Simulation summary

wurtzite GaN in P63mc, Si on N's site, charge 0, spin 1/2, about C1 symmetry / r2SCAN on HSE06 geometries / sum of Ga atomic spin populations: 0.23 electrons / sum of N atomic spin populations: 0.39 electrons / sum of Si atomic spin populations: 0.39 electrons
InGaZnO4 (indium gallium zinc oxide) in P2/m, vacant Zn site, Ga and Zn ordered in rows, charge -1, spin 1/2, about Cs symmetry / PBEsol on HSE06 geometries (remark: this charge is never the stable one) / sum of Ga atomic spin populations: -0.01 electrons / sum of In atomic spin populations: -0.01 electrons / sum of O atomic spin populations: 0.97 electrons / sum of Zn atomic spin populations: 0.04 electrons